Computed values

Tl3InP2As2 (No. 5) by PET-OMAD-S (machine-learned potential) -> Voigt–Reuss–Hill shear modulus 25.65 GPa, Hill-averaged Young's modulus 65.91 GPa, ν_VRH 0.285, longitudinal sound speed in the polycrystalline material 3.512 km/s, polycrystalline transverse sound velocity 1.926 km/s, Debye temperature from elastic constants 210.0 K
LaAuS2 (No. 58) by PET-OMat-S (machine-learned potential) -> Voigt–Reuss–Hill shear modulus 16.41 GPa, Hill-averaged Young's modulus 44.13 GPa, ν_VRH 0.344, longitudinal sound speed in the polycrystalline material 3.291 km/s, polycrystalline transverse sound velocity 1.603 km/s, Debye temperature from elastic constants 181.0 K
SiCO4 (No. 1) by MACE-MPA-0 (machine-learned potential) -> Voigt–Reuss–Hill shear modulus 36.26 GPa, Hill-averaged Young's modulus 90.85 GPa, largest normal-mode wavenumber at the simulation cell's Brillouin-zone center 1144 1/cm, ΔE_mix vs. P1 SiO2 and P1 CO2 51.89 meV per atom, ν_VRH 0.253, longitudinal sound speed in the polycrystalline material 6.892 km/s
AgZnPO4 (No. 82) by SevenNet-0 (machine-learned potential) -> Voigt–Reuss–Hill shear modulus 17.56 GPa, Hill-averaged Young's modulus 48.54 GPa, second-order elastic constant C11 98.42 GPa, second-order elastic constant C12 54.37 GPa, second-order elastic constant C13 60.59 GPa, second-order elastic constant C33 74.38 GPa
Mg3Au3Ge (No. 166) by PET-MAD-S 1.6 (machine-learned potential) -> Voigt–Reuss–Hill shear modulus 23.04 GPa, Hill-averaged Young's modulus 62.52 GPa, second-order elastic constant C11 110.2 GPa, second-order elastic constant C12 64.50 GPa, second-order elastic constant C13 44.74 GPa, second-order elastic constant C33 126.3 GPa
RhCuAl (P-3m1) by SevenNet-0 (machine-learned potential) (remark: doubtful: the cell is unstable against strain in DFT) -> Voigt–Reuss–Hill shear modulus 25.03 GPa, Hill-averaged Young's modulus 71.50 GPa, second-order elastic constant C11 241.0 GPa, second-order elastic constant C12 158.9 GPa, second-order elastic constant C13 106.7 GPa, second-order elastic constant C33 266.8 GPa
Sc4PTe4 (No. 12) by PET-MAD-S 1.6 (machine-learned potential) -> Voigt–Reuss–Hill shear modulus 37.45 GPa, Hill-averaged Young's modulus 90.08 GPa, ν_VRH 0.203, longitudinal sound speed in the polycrystalline material 4.437 km/s, polycrystalline transverse sound velocity 2.710 km/s, Debye temperature from elastic constants 300.4 K
InGa4Al2P7 (R3m) by PET-OMat-S (machine-learned potential) -> Voigt–Reuss–Hill shear modulus 44.98 GPa, Hill-averaged Young's modulus 112.3 GPa, second-order elastic constant C11 140.9 GPa, second-order elastic constant C12 43.96 GPa, second-order elastic constant C13 35.93 GPa, second-order elastic constant C33 155.8 GPa